Computed values

Crystal  Symmetry  Case  Method  Volume [Å³/atom]
Cd2Y3  P4/mmm  at 6 GPa  r2SCAN meta-GGA  25.2